Simulation summary

Q: What does transition-state theory on RPBE with PBEsol's prefactor give for a single Cu adatom on Ru(10-10) (remark: the same calculation in r2SCAN+rVV10 missed its lab check on barriers; the program warned about an electronic state; the slab's magnetism may be an artefact)?
A: The hop frequency per pathway in the second easiest direction at 25 °C is 31 s⁻¹, the hop frequency per pathway in the second easiest direction at 100 °C is 5000 s⁻¹, the hop frequency per pathway in the second easiest direction at 250 °C is 1.6e+06 s⁻¹ and the hop frequency per pathway in the second easiest direction at 400 °C is 4.1e+07 s⁻¹.

Q: What does transition-state theory on r2SCAN+rVV10 give for Ni/NiSi(010) (single adatom, clean surface, Pnma setting with b shortest) (remark: this method missed its lab check on barriers; the thin slab distorts; the surface is metastable, as it has a lower form)?
A: The hop frequency per pathway in the second easiest direction at 25 °C is 3.8e-27 s⁻¹, the hop frequency per pathway in the second easiest direction at 100 °C is 3e-19 s⁻¹, the hop frequency per pathway in the second easiest direction at 250 °C is 3.1e-10 s⁻¹ and the hop frequency per pathway in the second easiest direction at 400 °C is 3e-05 s⁻¹.